First-principles data

orthorhombic cesium palladium platinum selenide Cs2Pd2PtSe4 (Fmmm) / r2SCAN / formation energy referenced to the Fmmm phases of Cs2Pd3Se4 and Cs2Pt3Se4 -3.746 meV atom⁻¹